Calculated properties

1. InGa2P2Sb [Cm], neutral Sb-on-In antisite, 36-atom cell, from the pure elements: r2SCAN+D3(BJ)-ATM defect formation enthalpy ΔHf 2.2 eV
2. nickel phosphorus triselenide (NiPSe3) [R-3]: OFR2 (remark: not the ground state; doubtful: the gap is so narrow that the bands may be crossed or inverted) computed bandgap energy 0.1 eV; vs experimental value: NiPSe3 (C2/m): optical gap 1.2 eV
3. Sr2MgRhO6 [I4/m]: PBEsol (remark: not the ground state; doubtful) isotropic shear modulus μ (Hill approximation) 26.14 GPa, Hill Young's modulus EH 73.58 GPa, C11 223.1 GPa, C12 81.46 GPa, C13 92.47 GPa, C33 214.2 GPa
4. Fe4PtPd3 [Cmmm], neutral Pt vacancy (VPt), 32-atom cell: BEEF-vdW density of states within about 0.4 eV of the Fermi energy 0.778 states/eV per atom, degree of spin polarisation around EF -61.42 %, net magnetic moment of the simulation cell (spin only) 51.29 μB, largest local spin magnetic moment μ_spin 2.925 μB
5. ScTi3 [Pmmn]: r²SCAN density of states within about 0.4 eV of the Fermi energy 1.133 states/eV per atom
6. (100) MgIr8 surface [I4/mmm], 8.2 Å film: r²SCAN average nearest-neighbor distance 2.616 Å, slab thickness between the outermost nuclei 6.568 Å, minimum interatomic distance 2.588 Å
7. (110) Tl2ReCl2Br4 surface [C2/m], 11.5 Å film: SCAN+rVV10 (remark: not the ground state) largest local spin magnetic moment μ_spin 2.395 μB
8. Y5PdAl4 [P4/mmm], neutral C interstitial (C(i)), 40-atom cell, from the pure elements: r2SCAN-L (remark: doubtful: it includes the strain energy of another functional's geometry) defect formation enthalpy ΔHf -0.6 eV
9. (100) LaIr2GaGe surface [P4/nmm], 12.6 Å film: PBEsol surface energy 1.5 J/m^2
10. NiAu4Ag [P4/mmm]: mBEEF (remark: doubtful: it includes the strain energy of another functional's geometry) enthalpy of formation 0.0 eV per atom
11. Cd3STe2 [Imm2], neutral Li interstitial, 30-atom cell: HSE06 computed widest DOS gap near the Fermi level EF 1.323 eV, computed ε(lowest unoccupied) − ε(highest occupied) 0.000 eV
12. trititanium aluminide (Ti3Al) [I4/mmm], neutral B interstitial (B(i)), 36-atom cell, Ti-rich: OFR2 (remark: doubtful: it includes the strain energy of another functional's geometry) defect formation enthalpy ΔHf -0.2 eV